DFT results

| crystal | symmetry | theory | result |
|---|---|---|---|
| V6CrFe5 | No. 71 | r²SCAN | V 3d PDOS per atom integrated over occupied states 3.9; occupied V 3d band centre relative to EF -2.28 eV; Cr 3d PDOS per atom integrated over occupied states 5.2; occupied Cr 3d band centre relative to EF -2.13 eV; Fe 3d PDOS per atom integrated over occupied states 6.7; occupied Fe 3d band centre relative to EF -3.12 eV |
| NaBaGaSe3 | No. 62 | r2SCAN+rVV10 | Ba 5p PDOS per atom integrated over occupied states 6.0; Ba 5p-band center vs. VBM (occupied states) -12.61 eV; Ga 4s PDOS per atom integrated over occupied states 1.0; Ga 4s-band center vs. VBM (occupied states) -7.17 eV; Ga 4p PDOS per atom integrated over occupied states 1.8; Se 4p PDOS per atom integrated over occupied states 5.0 |
| LaZrPd2 | No. 123 | r²SCAN | Pd 4d PDOS per atom integrated over occupied states 9.2; occupied Pd 4d band centre relative to EF -3.57 eV |
| Ca8Rh2Pd | Cm | r²SCAN | Rh 4d PDOS per atom integrated over occupied states 9.1; occupied Rh 4d band centre relative to EF -1.80 eV; Pd 4d PDOS per atom integrated over occupied states 9.7; occupied Pd 4d band centre relative to EF -2.86 eV |